Simulation summary

## NaLi2BrI2 (space group I4/mmm, No. 139)
DFT (PBEsol) results
mean electronic relative permittivity: 3.821
long-wavelength refractive index (mean over directions): 1.955
birefringence (extraordinary less ordinary index): -0.022

## B2Al3As5 (space group I-4m2, No. 119)
r2SCAN meta-GGA results
remark: doubtful
mean electronic relative permittivity: 9.393
long-wavelength refractive index (mean over directions): 3.065

## ordered CsNa0.5Li0.5Te (space group P-4m2, No. 115)
r2SCAN+D3(BJ) results
mean electronic relative permittivity: 4.063
long-wavelength refractive index (mean over directions): 2.016
birefringence (extraordinary less ordinary index): -0.054

## scheelite-type CaMoO4
DFT-LDA results
mean electronic relative permittivity: 4.037
long-wavelength refractive index (mean over directions): 2.009
birefringence (extraordinary less ordinary index): 0.007
observed: refractive index 1.97 (powellite, at 589 nm, anisotropic crystal), size of the birefringence 0.011 (powellite, at 589 nm)